1. NiTiTe5 [Cmcm], no spin: r2SCAN+rVV10 E_f -0.41 eV per atom
2. SrC6H [R3m]: r2SCAN+rVV10 spectral width of the hyperbolic region 1.29 eV, C* (CIE L*C*h) 51, L* 65, red–green coordinate a* 3, b* color value (+ yellow, − blue) 51, minimum plasma energy over polarizations 1.33 eV
3. TaAgK2O4 [P4/mmm]: r²SCAN E_f -2.16 eV per atom
4. BiSbTe [P4/nmm]: r2SCAN+rVV10 average volume per atom 33.6 Å3/atom
5. InLuRb2F6 [R3]: r2SCAN+rVV10 E_f -3.31 eV per atom
6. YCa2KO4 [Cm]: r2SCAN+rVV10 calculated lowest direct bandgap 4.29 eV
7. Sr2CdBr2Cl4 [C2]: HSE06 calculated band gap 4.12 eV
8. CsHBr2 [Immm]: PBE0 calculated band gap 6.26 eV
9. CaMg2As2 [P-3m1]: r²SCAN net spin moment 0.00 μB/atom
10. TaLi2H5 [R-3m]: r²SCAN average volume per atom 8.0 Å3/atom
11. Ti3AlS6 [C2/m]: r²SCAN E_f -1.47 eV per atom
12. TlGe2SbSe6 [P1]: PBEsol net spin moment 0.00 μB/atom
13. Hg24B14O33 [R3]: r²SCAN E_f -1.38 eV per atom
14. Y3Ru2Ge3 [Cmcm], wavelength: 633, thickness: 10: r²SCAN C* (CIE L*C*h) 1, integrated solar absorptance A_sol of an optically flat surface 51 %, daylight transmittance at a film thickness of 10 nm 32 %, spectral width of the hyperbolic region 0.00 eV, polarised reflectance contrast ΔR at 633 nm 11 points
15. B19 AuCd [Pmma]: r2SCAN+rVV10 current spin polarization (I_maj − I_min)/(I_maj + I_min) 0.0 %, plasma frequency anisotropy (ω_p,max − ω_p,min) 0.59 eV
16. Hg2Ba4P [P4/mmm]: r²SCAN calculated band gap 0.00 eV